DFT results

Q: What does DFT (PBEsol) give for a substitutional Mn impurity at the Ti site (5-fold site) in Ge1 Ti2 (#129) (1-in-16 replacement)?
A: The density of states within about 0.4 eV of the Fermi level is 0.908 states/eV per atom, the spin polarisation near the Fermi level is 1.57 %, the net spin moment of the cell is 3.294 μB and the largest spin moment on one atom is 2.984 μB.

Q: What does r2SCAN meta-GGA give for a substitutional Si impurity at the Sn site in Au3 In3 Sn1 (#148) (1-in-4 replacement)?
A: The density of states within about 0.4 eV of the Fermi level is 0.370 states/eV per atom.

Q: What does optPBE-vdW give for Nb2PtSi2 (P4/mbm)?
A: The density of states within about 0.4 eV of the Fermi level is 0.563 states/eV per atom.

Q: What does HSE06 hybrid DFT give for a neutral In-on-P antisite (site 4 of 4) in InAl5P4Sb2 (P3m1) (48-atom cell)?
A: The density of states within about 0.4 eV of the Fermi level is 0.128 states/eV per atom.

Q: What does HSE06 hybrid DFT give for Hf substituting for Ti in Ti2WGe2 (P4/mbm) (1 in 12)?
A: The density of states within about 0.4 eV of the Fermi level is 0.308 states/eV per atom.

Task: estimate the optB88-vdW result for neutral H in an interstitial position in Pt3 Sn2 (#63) (30-site supercell).
Answer: density of states within about 0.4 eV of the Fermi level 0.366 states/eV per atom

Task: estimate the HSE06 hybrid DFT result for B4 Nb1 (#12).
Answer: density of states within about 0.4 eV of the Fermi level 0.239 states/eV per atom, shear modulus (Hill average) 209.3 GPa, Young's modulus (Hill average) 495.1 GPa, Poisson's ratio (Hill average) 0.183, longitudinal speed of sound in a polycrystal 10.36 km/s and transverse speed of sound in a polycrystal 6.451 km/s

Task: estimate the r2SCAN meta-GGA result for a neutral Cr vacancy in Al7 Cr1 (#225) (32-site supercell).
Answer: density of states within about 0.4 eV of the Fermi level 0.376 states/eV per atom, spin polarisation near the Fermi level 1.66 %, net spin moment of the cell 9.991 μB and largest spin moment on one atom 3.273 μB

Q: What does SCAN give for a neutral Sb-on-Sn antisite in Mn1 O8 Sb1 Sn2 (#65) (24-site supercell)?
A: The density of states within about 0.4 eV of the Fermi level is 0.091 states/eV per atom, the spin polarisation near the Fermi level is 89.11 %, the net spin moment of the cell is 8.977 μB and the largest spin moment on one atom is 4.168 μB.

Q: What does r2SCAN meta-GGA give for a neutral Ir vacancy (8-fold site) in In1 Ir4 Y5 (#123) (40-site supercell)?
A: The density of states within about 0.4 eV of the Fermi level is 0.472 states/eV per atom.

Task: estimate the rMS-RPBEl result for a substitutional S impurity at the N site in Hf2 In1 N1 (#166) (1-in-7 replacement).
Answer: density of states within about 0.4 eV of the Fermi level 0.385 states/eV per atom

Task: estimate the optPBE-vdW result for a neutral Sb vacancy in C1 Sb2 Ti6 (#189) (27-site supercell).
Answer: density of states within about 0.4 eV of the Fermi level 0.907 states/eV per atom

Q: What does r2SCAN meta-GGA give for a substitutional Pd impurity at the Ni site (next to 4 Cu, 1 Sb and 3 Sn) in Cu3 Ni6 Sb1 Sn2 (#164) (1-in-24 replacement)?
A: The density of states within about 0.4 eV of the Fermi level is 0.514 states/eV per atom.

Q: What does HSE12s give for a Fe substitutional in hcp ruthenium (#194) (1-in-36 replacement) (remark: doubtful: the cells may be in different spin or electronic states, so their differences needn't come from the stated change)?
A: The density of states within about 0.4 eV of the Fermi level is 0.580 states/eV per atom, the spin polarisation near the Fermi level is -1.90 % and the net spin moment of the cell is 0.464 μB.

Q: What does r2SCAN meta-GGA give for a neutral Zr vacancy in S1 Zr2 (#194) (24-site supercell)?
A: The density of states within about 0.4 eV of the Fermi level is 0.587 states/eV per atom.

Task: estimate the AM05 result for Cu4 Nb1 Rh1 (#216).
Answer: density of states within about 0.4 eV of the Fermi level 0.410 states/eV per atom

Task: estimate the r2SCAN meta-GGA result for a neutral Al vacancy in Al1 Hf1 Pt1 (#157) (27-site supercell).
Answer: density of states within about 0.4 eV of the Fermi level 0.432 states/eV per atom

Q: What does DFT-LDA give for a substitutional Cu impurity at the Ag site in Ag2 Si2 Sr1 (#139) (25% Cu-doped)?
A: The density of states within about 0.4 eV of the Fermi level is 0.327 states/eV per atom.

Task: estimate the r2SCAN+D3(BJ)-ATM result for a substitutional Pt impurity at the Nb site (12-fold site) in Nb5 Se4 (#87) (20% Pt-doped).
Answer: density of states within about 0.4 eV of the Fermi level 0.521 states/eV per atom

Q: What does HSE06+D3(BJ) give for a neutral S-on-Se antisite (site 2 of 9) in Mo1 S1 Se9 Ta4 (#160) (45-site supercell)?
A: The density of states within about 0.4 eV of the Fermi level is 0.445 states/eV per atom.

Task: estimate the r2SCAN meta-GGA result for a substitutional P impurity at the C site in C1 Ga1 Ti6 (#148) (1-in-4 replacement).
Answer: density of states within about 0.4 eV of the Fermi level 0.961 states/eV per atom

Task: estimate the r2SCAN+SOC result for a substitutional Lu impurity at the Y site (next to 1 Sc, 8 Y and 4 Zn) in Sc1 Y2 Zn1 (#99) (1-in-16 replacement).
Answer: density of states within about 0.4 eV of the Fermi level 1.164 states/eV per atom

Q: What does OFR2 give for double perovskite NaLaFeWO6?
A: The density of states within about 0.4 eV of the Fermi level is 0.165 states/eV per atom, the spin polarisation near the Fermi level is -99.83 % and the largest spin moment on one atom is 3.576 μB.

Task: estimate the DFT (PBEsol) result for Ba substituting for Hf in Hf2Ge (I4/mcm) (1 in 16).
Answer: density of states within about 0.4 eV of the Fermi level 0.585 states/eV per atom